Calculated properties

We ran r2SCAN on RhSbSe2S [Pnma] and found that its net spin moment is 0.00 μB/atom.
When VAl₃O₆ [R3] is calculated with PBE, the ρ_calc is 4.13 g/cm3, the decomposition energy ΔEd (compound minus competing phases) is 67 meV/atom and the E_coh is 6.18 eV atom⁻¹.
When Ca2Sn [P63/mmc] is calculated with r2SCAN, the enthalpy of formation is -0.75 eV atom⁻¹.
We ran r2SCAN on Mo₂GaLiO₈ [P1̄] and found that its calculated Eg^dir is 3.99 eV.
We ran r2SCAN on Fe₂CoNa₂O₅ [P2₁] and found that its ρ_calc is 3.81 g/cm3, its decomposition energy ΔEd (compound minus competing phases) is 43 meV/atom and its E_coh is 4.67 eV atom⁻¹.
We ran r²SCAN+D4 on ScHSe₂ [Cmc2₁] and found that its enthalpy of formation is -1.22 eV atom⁻¹.
We ran HSE06 on Mg3Zn3N4 [Pa-3] and found that its atomic volume is 11.8 Å^3/atom.
We ran r2SCAN on Ti4MoBeTe2 [I4/mcm] and found that its net spin moment is 0.00 μB/atom.
When PtMnLiSi [F4̄3m] is calculated with r2SCAN, the enthalpy of formation is -0.63 eV atom⁻¹.
We ran the Bethe-Salpeter equation (on r²SCAN's bands) on AlBO₃ [Pbca] and found that its lowest singlet exciton binding energy from the Bethe–Salpeter equation is 0.684 eV, its energy of the first bright exciton relative to the lowest singlet exciton is 474 meV, its offset above S1 of the lowest singlet exciton that is not optically dark is 45 meV and its exciton singlet–triplet splitting is 75.0 meV.
We ran PBE on NaGdF4 [P3] and found that its ρ_calc is 5.43 g/cm3, its decomposition energy ΔEd (compound minus competing phases) is -35 meV/atom and its E_coh is 5.20 eV atom⁻¹.
When BaCl [Fm3̄m] is calculated with PBE, the ρ_calc is 4.42 g/cm3, the E_coh is 3.46 eV atom⁻¹ and the N(EF) is 0.69 per eV per atom.